According to perturbation theory (r2SCAN), orthorhombic perovskite sodium metaantimonate (temperature: 300, bands: hse06, carriers: electrons, doping: 19) has a high-frequency dielectric constant ε∞ used in the AMSET calculation of 3.9.

At the perturbation theory (r2SCAN) level, KSnSb (P63mc) (temperature: 600, bands: hse06, carriers: electrons, doping: 19) shows a high-frequency dielectric constant ε∞ used in the AMSET calculation of 9.9.

At the perturbation theory (r2SCAN) level, Au2SbAsTe2 (P21/c) (temperature: 600, bands: hse06, carriers: electrons, doping: 19) shows a high-frequency dielectric constant ε∞ used in the AMSET calculation of 33.0.

According to perturbation theory (r2SCAN), InAuZr (F-43m) (temperature: 900, bands: hse06, carriers: holes, doping: 19) has a high-frequency dielectric constant ε∞ used in the AMSET calculation of 20.7.

According to perturbation theory (r2SCAN), Sn3Te2Se (Pnma) (temperature: 900, bands: hse06, carriers: electrons, doping: 19) has a high-frequency dielectric constant ε∞ used in the AMSET calculation of 15.8.

According to perturbation theory (r2SCAN), InCsSb4 (C2) (temperature: 600, bands: hse06, carriers: electrons, doping: 19) has a high-frequency dielectric constant ε∞ used in the AMSET calculation of 10.3.

At the perturbation theory (r2SCAN) level, Al2PbTe4 (Pccn) (temperature: 600, bands: hse06, carriers: holes, doping: 19) shows a high-frequency dielectric constant ε∞ used in the AMSET calculation of 8.5.

According to perturbation theory (r2SCAN), Sc3Cu2AgSe6 (C2/m) has a high-frequency dielectric constant ε∞ used in the AMSET calculation of 10.1.

At the perturbation theory (r2SCAN) level, Se2S (C2) (temperature: 600, bands: hse06, carriers: electrons, doping: 19) shows a high-frequency dielectric constant ε∞ used in the AMSET calculation of 8.2.

According to perturbation theory (r2SCAN+U), scheelite-type PbWO4 (I41/a) (temperature: 900, bands: hse06, carriers: electrons, doping: 19) has a high-frequency dielectric constant ε∞ used in the AMSET calculation of 4.6.

According to perturbation theory (r2SCAN), Sn3GeSe4 (Pm) (temperature: 900, bands: hse06, carriers: electrons, doping: 19) has a high-frequency dielectric constant ε∞ used in the AMSET calculation of 14.7.

At the perturbation theory (r2SCAN) level, Sr2CuBi (Fm-3m) (temperature: 300, bands: hse06, carriers: electrons, doping: 19) shows a high-frequency dielectric constant ε∞ used in the AMSET calculation of 31.7.

At the perturbation theory (r2SCAN) level, InGaTe2 (R3m) (temperature: 600, bands: hse06, carriers: electrons, doping: 19) shows a high-frequency dielectric constant ε∞ used in the AMSET calculation of 8.7.

At the perturbation theory (r2SCAN) level, Ga2Ag2TeS3 (C2) shows a high-frequency dielectric constant ε∞ used in the AMSET calculation of 7.1.

According to perturbation theory (r2SCAN), TlBiTe2 (R3m) (temperature: 300, bands: hse06, carriers: electrons, doping: 19) has a high-frequency dielectric constant ε∞ used in the AMSET calculation of 18.3.

According to perturbation theory (r2SCAN), RhGa3Zn2O8 (R-3m) (temperature: 300, bands: hse06, carriers: electrons, doping: 19) has a high-frequency dielectric constant ε∞ used in the AMSET calculation of 4.4.